Simulation summary

With HSE, we obtain for Al<sub>3</sub>B<sub>2</sub>P<sub>5</sub> (Imm2, #44) a computed band gap of 1.22 eV.
Calculations on Mg3HgSe4 (P-43m) with r²SCAN0 yield a computed band gap of 3.18 eV.
With TM, we obtain for Al2AsSb (P3m1) (-0.5% biaxial strain in the (0001) plane) a computed band gap of 0.61 eV.
With GGA-PBEsol, we obtain for SrGaH5 (F-43m) (on the lattice of BaGaH5) a computed band gap of 2.51 eV.
With PBE0, we obtain for Cs<sub>2</sub>Mg<sub>2</sub>Au<sub>2</sub>Se<sub>3</sub>S (Cm, #8) a computed band gap of 3.76 eV.
Calculations on PbSe (P2<sub>1</sub>/m, #11) (external pressure of 1.5 GPa) with HSE yield a computed band gap of 0.72 eV. Experimentally, PbSe (phase not stated) at ambient pressure has a band gap of 0.27 eV (300 K, at L point).
With HISS+SOC, we obtain for Sc<sub>2</sub>GaN<sub>3</sub> (Cmcm, #63) a computed band gap of 2.34 eV.
Calculations on Nb<sub>3</sub>Ti<sub>2</sub>Mo<sub>4</sub> (P-3m1, #164) with HSE12 yield a computed band gap of 0.00 eV.
With HSE, we obtain for Sc<sub>2</sub>NiZn (Amm2, #38) (same cell size and shape as Y<sub>2</sub>NiZn) a computed band gap of 0.00 eV.
With HISS+SOC, we obtain for Hf4ON (Cmmm) a computed band gap of 0.00 eV.
With optB86b-vdW, we obtain for ordered Ba<sub>0.5</sub>Sr<sub>0.5</sub>F (R-3m, #166) (-1.5% equibiaxial strain in (0001)) a computed band gap of 0.00 eV.
Calculations on InSn<sub>2</sub> (Pnnm, #58) with rev-vdW-DF2 yield a computed band gap of 0.00 eV.
Calculations on Lu2BiAsO8 (C2) (-1.2% biaxial strain in the (001) plane) with HSE12 yield a computed band gap of 3.68 eV.
Calculations on Sc2GaAl2N5 (R3m) (on the lattice of Sc2InAl2N5) with HISS yield a computed band gap of 2.40 eV.
With CAM-B3LYP, we obtain for 2H-WTe2 (P63/mmc) a computed band gap of 3.55 eV. Measurements on WTe2 (1T') find a band gap of 0.06 eV (monolayer, film, epitaxial, approximate, spin-orbit gap, STS and ARPES).
With r²SCAN+rVV10, we obtain for Ba<sub>6</sub>MgZnS<sub>8</sub> (R32, #155) a computed band gap of 2.31 eV.
Calculations on VSeCl (P21/m) with DFT-LDA (remark: doubtful: the result may owe much to the strain of another method's geometry) yield a computed band gap of 0.00 eV.
With GGA-PBEsol, we obtain for Zn<sub>6</sub>Se<sub>2</sub>Te<sub>3</sub>S (P1, #1) a computed band gap of 0.95 eV.
With BEEF-vdW, we obtain for HfTi<sub>2</sub>Pt<sub>4</sub>Bi<sub>4</sub> (I-42m, #121) (same cell size and shape as HfTi<sub>2</sub>Pt<sub>4</sub>Sb<sub>4</sub>) a computed band gap of 0.48 eV.
With HSE, we obtain for MgZn<sub>5</sub>O<sub>6</sub> (P-3m1, #164) (-0.5% strain applied along the [0001] axis) a computed band gap of 3.15 eV.
With LDA+SOC, we obtain for SrGa<sub>2</sub>H<sub>6</sub> (R3m, #160) a computed band gap of 2.22 eV.
Calculations on orthorhombic CuTe (+4.5% equibiaxial strain in (001)) with HSE06+D3(BJ) yield a computed band gap of 0.00 eV.
Calculations on Sn<sub>2</sub>TiTe<sub>6</sub> (P-3m1, #164) with HSE06+D3(BJ) yield a computed band gap of 0.00 eV.
Calculations on CsKIn<sub>2</sub>Pb<sub>2</sub> (P4mm, #99) (+3.38% shear, axes [100] and [001]) with r²SCAN+rVV10 yield a computed band gap of 0.00 eV.